Formula, Symmetry, Case, Functional, Remark, Result
monoclinic As₂Ni₃Sc, "C2/m, monoclinic", helium in an interstitial position (Heᵢ), DFT-r2SCAN, -, binding energy of an extra helium atom to the host lattice -2.22 eV; relaxation volume of one He interstitial 9.6 Å³; He-induced change in net cell magnetic moment (one atom added) 0.00 μ_B
Pd7In5, C2/m, (001) surface, DFT-r2SCAN, -, vacuum work function 4.49 eV
Zr6CoGa2, P-62m, -, DFT-r2SCAN, the magnetic order is undecided, "site magnetic moment (max.) 0.11 μ_B; μ_0M_s 0.08 T; unsigned degree of spin polarisation at EF 10 %; lowest energy among non-FM spin configurations, referenced to FM 2 meV per magnetic atom"
Sb3Se4, C2/m, (101) surface, r2SCAN+rVV10, perhaps lowered by a distortion, surface formation energy 0.12 J/m^2
tetragonal GaHo₅Tl₂ (100) surface, "I4/mcm, tetragonal", -, DFT-r2SCAN, -, vacuum work function 3.68 eV
cubic In₇Pt₃, "Im3̄m, cubic", -, DFT-r2SCAN, -, density 10.74 g/cm3; formation energy with respect to competing phases 13 meV/atom; cohesive energy of the solid 3.91 eV atom⁻¹; electronic DOS g(EF) 0.19 per eV per atom
bilayer perovskite O₇Rh₂Sr₃, -, -, DFT-r2SCAN, the magnetic order is undecided, "site magnetic moment (max.) 0.52 μ_B; μ_0M_s 0.15 T; unsigned degree of spin polarisation at EF 100 %; lowest energy among non-FM spin configurations, referenced to FM 0.0 meV per magnetic atom"
orthorhombic CuLa, "Cmcm, orthorhombic", spin-paired calculation, DFT-r2SCAN, -, density 6.77 g/cm3; cohesive energy of the solid 4.06 eV atom⁻¹; electronic DOS g(EF) 0.757 per eV per atom